Formula; Space group; System; Method; Remark; ⁷³Ge quadrupolar coupling constant [MHz]; net spin within the atom's Voronoi cell [electrons]
gallium nitride; -; complex formed by a Ga vacancy and Ge on the Ga site, charge -1, spin 1/2, about Cs symmetry, nucleus: Ge with 4 N at 1.79 to 1.91 Å, part of the defect, 5.12 Å from the atom with the most spin; PBEsol on HSE06 geometries; -; 35.9; 0.000
rutile GeO2; P42/mnm; N on O's site next to interstitial H, charge +1, spin 1/2, about Cs symmetry, nucleus: Ge with 5 O at 1.87 to 1.89 Å and 1 N at 1.95 Å, 1.95 Å from the atom with the most spin; DD-PBE0 on HSE06 geometries; -; -14.5; -0.007
β-Si3N4; P63/m; Ge on N's site, charge 0, spin 1/2, on the N site with 3 Si at a mean 1.73 Å, about C3h symmetry, nucleus: Ge with 3 Si at 2.14 Å, part of the defect and with the most spin; r2SCAN on HSE06 geometries; this charge is never the stable one; -105; 0.542
α-quartz SiO2; P3221; F on O's site next to Ge on Si's site, charge 0, spin 1/2, about C1 symmetry, nucleus: Ge with 3 O at 1.75 to 1.77 Å, part of the defect and with the most spin; PBEsol on HSE06 geometries; -; -6.11; 0.498